Computed values

Os2Al3 (space group I4/mmm), free-standing 0.88 nm thick (110) film, 4 atomic layers, 300 K, current along [1-1-1]
functional: PBEsol on rescaled r2SCAN geometries
remark: not checked against measurements
G_ball/W: 6.36 G₀/nm
ballistic conductance per unit cross-sectional area: 0.561 ×10¹⁵ S/m²
ballistic conductance per unit area relative to bulk: 1.81
conductivity relative to bulk at the same constant relaxation time: 1.34

aqueous-phase rupture of the Si–O linkage in Si(OSiH3)(OH)2-OH, a cluster mimicking SiO2, by HF2⁻ in the presence of NH4⁺, 3 extra explicit H2O, [preassociated etchant] = 1 M, associative mechanism
functional: ωB97M-V/C-PCM//B3LYP-D4
remark: this method missed its lab check
ΔG‡(25 °C, largest rise from reactants or any earlier minimum): 47.1 kJ/mol
base-10 logarithm of the per-bond Eyring rate in s⁻¹ at 25 °C and a pre-associated etchant concentration of 1 mol L⁻¹: 4.5